DFT results

CoInPd4 (Pm) by DFT (LDA) => DOS near E_F (about ±0.2 eV) 1.030 states/eV per atom, spin polarization near the Fermi level -55.46 %, largest atomic spin magnetic moment 1.838 μB
TiTeSe₂ (#6), +3.6% uniaxial strain along [100], other dimensions held by rev-vdW-DF2 (remark: doubtful: the average over energy may be far from the value at the Fermi level itself, and can even change the other way) => DOS near E_F (about ±0.2 eV) 0.225 states/eV per atom
WV₂C₂ (#36) by DFT (r2SCAN) => DOS near E_F (about ±0.2 eV) 0.526 states/eV per atom
Sn₃SeS₃Te₂ (#156) by DFT (LDA) => DOS near E_F (about ±0.2 eV) 0.278 states/eV per atom
Sn₄SiGe₃ (#160), -0.75% uniaxial strain along [0001] by DFT (r2SCAN) => DOS near E_F (about ±0.2 eV) 0.090 states/eV per atom, energy difference ΔE with respect to the unstrained lattice 0.578 meV/atom, applied uniaxial stress (σ > 0 for tension) -0.779 GPa
HNiTe2 (Pmn21) by hybrid DFT (HSE06) => DOS near E_F (about ±0.2 eV) 0.143 states/eV per atom
In₂Ru₂Mg₃ (#166) by DFT (PBEsol) => DOS near E_F (about ±0.2 eV) 0.358 states/eV per atom, G_VRH 45.01 GPa, Young's modulus (Voigt–Reuss–Hill average) 115.7 GPa, C11 186.2 GPa, C12 97.20 GPa, C13 25.93 GPa
Fe₂NbZr₃ (#123), on the lattice of Ti3NbFe2 by HISS => DOS near E_F (about ±0.2 eV) 0.338 states/eV per atom
AlInTe₂ (#166) by optB88-vdW => DOS near E_F (about ±0.2 eV) 0.146 states/eV per atom, G_VRH 18.40 GPa, Young's modulus (Voigt–Reuss–Hill average) 47.33 GPa, C11 70.12 GPa, C12 28.97 GPa, C13 25.38 GPa
Zr3SSe3Te2 (P3m1), -1.2% biaxial strain in the (0001) plane by MS-B86bl => DOS near E_F (about ±0.2 eV) 0.238 states/eV per atom
Ba2TcSe4 (I4/mmm), +1.2% biaxial strain in the (100) plane by vdW-DF-cx => DOS near E_F (about ±0.2 eV) 0.630 states/eV per atom
δ-titanium hydride (#225), +1% uniaxial strain along [110] by DFT (PBEsol) => DOS near E_F (about ±0.2 eV) 0.446 states/eV per atom, mean magnitude of the group velocity on the Fermi surface 2.197 10⁵ m/s, energy difference ΔE with respect to the unstrained lattice -1.805 meV/atom, applied uniaxial stress (σ > 0 for tension) -1.527 GPa
CuMnY₂Si₄ (#38) by DFT (r2SCAN) => DOS near E_F (about ±0.2 eV) 0.409 states/eV per atom, spin polarization near the Fermi level -30.05 %, largest atomic spin magnetic moment 2.368 μB
Ag7Cu (C2/m) by WC => DOS near E_F (about ±0.2 eV) 0.257 states/eV per atom
PuAl2 (P6/mmm) by HISS (remark: not the ground state) => DOS near E_F (about ±0.2 eV) 0.416 states/eV per atom, spin polarization near the Fermi level -3.16 %, largest atomic spin magnetic moment 4.860 μB
Cu₂SrO₃ (#65) by vdW-DF => DOS near E_F (about ±0.2 eV) 0.315 states/eV per atom
Pd5Hg (P4/mmm) by vdW-DF3-opt1 (remark: doubtful) => DOS near E_F (about ±0.2 eV) 1.292 states/eV per atom
AlNi₂Ti (#123) by DFT (LDA) => DOS near E_F (about ±0.2 eV) 0.896 states/eV per atom, mean magnitude of the group velocity on the Fermi surface 3.057 10⁵ m/s
CuAgIrBr6 (R3) by optB88-vdW => DOS near E_F (about ±0.2 eV) 0.916 states/eV per atom
cobalt digermanide (#140) by DFT (PBEsol) => DOS near E_F (about ±0.2 eV) 0.423 states/eV per atom, G_VRH 78.97 GPa, Young's modulus (Voigt–Reuss–Hill average) 202.5 GPa, C11 311.1 GPa, C12 75.08 GPa, C13 84.35 GPa
Mn₂GeAl (#123) by HSE03 => DOS near E_F (about ±0.2 eV) 0.503 states/eV per atom, spin polarization near the Fermi level -56.22 %, largest atomic spin magnetic moment 3.205 μB
BiScLa₃Sb₃ (#38), on the lattice of La3YBiSb3 by DFT (PBEsol) => DOS near E_F (about ±0.2 eV) 0.163 states/eV per atom
AlZn₂Hf₅ (#139) by DFT (r2SCAN) => DOS near E_F (about ±0.2 eV) 0.825 states/eV per atom, G_VRH 50.71 GPa, Young's modulus (Voigt–Reuss–Hill average) 132.4 GPa, C11 169.8 GPa, C12 77.38 GPa, C13 98.01 GPa
Ti₂VSi₂C₅ (#156), -1.5% biaxial strain in the (11-20) plane by DFT (r2SCAN) => DOS near E_F (about ±0.2 eV) 0.374 states/eV per atom, spin polarization near the Fermi level 52.07 %, largest atomic spin magnetic moment 0.429 μB